When Mn$_{3}$TeCl$_{10}$ [Pnn2] is calculated with r²SCAN+rVV10, the shear modulus is 16 GPa and the modulus of elasticity is 42 GPa. We ran r²SCAN+rVV10 on CmPS3 [P21/c] and found that its average volume per atom is 20.5 Å^3/atom. We ran r2SCAN meta-GGA on Cr$_{5}$Sn [C2/m] and found that its average volume per atom is 15.2 Å^3/atom. When ScHf$_{2}$O$_{6}$ [P$\bar{6}$2m] is calculated with r2SCAN meta-GGA, the frequency of the lowest Γ-point optical mode is 88 cm-1 and the maximum zone-center phonon frequency without the nonanalytic correction is 696 cm-1. We ran r2SCAN meta-GGA on SrZr$_{2}$NbN$_{5}$ [P2$_{1}$/c] and found that its enthalpy of formation is -1.56 eV per atom. We ran r²SCAN+rVV10 on a Ru$_{2}$OBr$_{2}$Cl$_{4}$(40$\bar{1}$) slab [C2/m] and found that its specific surface energy is 0.16 J/m^2. We ran DD-r²SCANH with spin-orbit coupling on LuB$_{3}$O$_{6}$ [Ibam] and found that its DD-r2SCANH minimum direct gap minus fundamental gap is 0.28 eV. We ran r²SCAN+U on BeAlVO$_{4}$ [Pnma] and found that its shear modulus is 136 GPa and its modulus of elasticity is 339 GPa. When vanadium(III) oxyfluoride [P1] is calculated with derived from the RPA on the spins' coupling (on r²SCAN+U's orbitals), the ΔE$_{RPA}$ = E(FM) − E(lowest antiparallel order) is 49 meV per magnetic atom. We ran r2SCAN meta-GGA on manganese aluminum [I4$_{1}$/amd] and found that its largest atomic magnetic moment is 3.17 Bohr magnetons, its μ$_{0M}$ is 1.26 T, its spin polarization ratio at the Fermi energy (absolute value) is 36 % and its energy gain of the FM state over the most stable alternative spin configuration is 42.3 meV per magnetic atom. Experimentally, MnAl (L1_0, P4/mmm) has a saturation magnetisation of 0.704 T. Experimentally, MnAl (τ, P4/mmm) has an ordered moment of 1.94 μB (for Mn). We ran r2SCAN meta-GGA on Sc$_{4}$TcRuCdAl [P4/mmm] and found that its magnetization M is 0.00 μB/atom. We ran vdW-DF3-opt2 on LaBiOSeS [P4/nmm] and found that its density is 6.62 g cm⁻³ and its energy relative to the most stable decomposition products is 49 meV atom⁻¹. We ran HSE06 hybrid DFT on MgRuO$_{4}$ [I4$_{1}$md] and found that its calculated minimum vertical gap between the valence and conduction bands is 0.68 eV. When HfIrAl [Pnma] is calculated with the RPA on formation and cohesion (on r²SCAN's orbitals), the RPA energy of formation ΔE$_{f}$ is -0.93 eV per atom and the atomisation energy per atom within the random phase approximation (RPA) is 6.54 eV per atom. We ran r2SCAN meta-GGA on Ba(O$_{2}$)Cl [P$\bar{4}$m2] and found that its density is 3.69 g cm⁻³, its energy relative to the most stable decomposition products is 101 meV atom⁻¹ and its E$_{coh}$ is 4.05 eV per atom. When Sn(OH)Br [P2$_{1}$/m] is calculated with r²SCAN+rVV10, the magnetization M is 0.00 μB/atom. We ran r²SCAN+U+rVV10 on V$_{2}$OCl$_{4}$ [P$\bar{1}$] and found that its magnetization M is 0.57 μB/atom. We ran r²SCAN+U on α′-NaV$_{2}$O$_{5}$ and found that its magnetization M is 0.00 μB/atom. When Ga2TaO3 [Cmcm] is calculated with r2SCAN meta-GGA, the average volume per atom is 16.2 Å^3/atom. We ran r2SCAN meta-GGA on Ge$_{2}$WO$_{5}$ [P2$_{1}$/c] and found that its average volume per atom is 15.8 Å^3/atom. When Ca$_{3}$TiOS$_{4}$ [Cmcm] is calculated with r2SCAN meta-GGA, the average volume per atom is 21.3 Å^3/atom. When Hf$_{2}$Ni$_{9}$Ge [P4/mmm] is calculated with DFT (PBEsol), the calculated band gap E$_{g}$ is 0.00 eV. We ran r2SCAN meta-GGA on MgCrP [R$\bar{3}$m] and found that its average volume per atom is 17.9 Å^3/atom. When CoGaSn2Sb3 [Pmmm] is calculated with r²SCAN+rVV10, the density is 7.38 g cm⁻³, the energy relative to the most stable decomposition products is 179 meV atom⁻¹, the E$_{coh}$ is 3.28 eV per atom and the Fermi-level density of states is 0.41 per eV per atom.